Within transition-state theory with Eckart tunneling on PW6B95-D3(BJ)//ωB97X-D3(BJ), the gas-phase silylation Ni(tmeda)Cl2 + Si2H6 → Ni(tmeda)(SiH3)Cl + SiH3Cl (tmeda: tetramethylethylenediamine) (remark: not checked against measurements; needs a change of spin, so may be far slower) is found to have a log10 of the high-pressure-limit rate constant (cm³ molecule⁻¹ s⁻¹) for the singlet pathway at 100 °C of -29.8, a log10 of the high-pressure-limit rate constant (cm³ molecule⁻¹ s⁻¹) for the singlet pathway at 200 °C of -26.8, a log10 of the high-pressure-limit rate constant (cm³ molecule⁻¹ s⁻¹) for the singlet pathway at 300 °C of -24.9 and a log10 of the high-pressure-limit rate constant (cm³ molecule⁻¹ s⁻¹) for the singlet pathway at 400 °C of -23.5. Within ωB97M(2) with measured sublimation enthalpies and rev-vdW-DF2's formation energy of the solid, the reaction Ti(CH3CH(CH3)O)4(g) + 2 SiH2I2(g) → TiSi2(s) + 4 CH3C(CH3)O(g) + 2 H2(g) + 4 HI(g) (remark: the same calculation in ωB97M-V missed its lab check) is found to have an enthalpy change of the reaction at 298 K of 6.99 eV. interstitial O near the interface of amorphous SiO2 on amorphous InGaZnO4 (2.9 Å into the amorphous InGaZnO4 from interface 2, bonded to 2 O + 1 Zn at charge +2, bonded to 1 In + 1 Si + 2 Zn at charge -2) was studied in HISS (remark: one site in one model; a metastable level in HSE06; includes a wider rearrangement of the stack; not converged with the cell's size; an unsure charge correction; its depth differs with its charge; the same calculation in HSE06 missed its lab check), where its thermodynamic transition level ε(-1/-2) relative to the valence band maximum of amorphous InGaZnO4 equals 1.95 eV. Within RPBE on rescaled r²SCAN geometries, a free-standing 0.61 nm thick (111) film of CoSi2 (space group Fm-3m) (6 atomic layers, both faces Si-terminated and cut 0.77 Å above the next Co layer, with 8.2 N atoms/nm² adsorbed in an ordered layer on the top face, 300 K, current along [10-1]) (remark: not checked against measurements) is found to have a ballistic Landauer conductance per width of 5.04 G₀/nm, a ballistic conductance per unit cross-sectional area of 0.628 ×10¹⁵ S/m², a ballistic conductance per area normalized to the bulk value of 0.802, a ratio of electrical conductivity to that of the bulk for a common constant relaxation time of 0.392 and a ballistic conductance ratio G/G_clean (same crystallographic direction) of 0.609.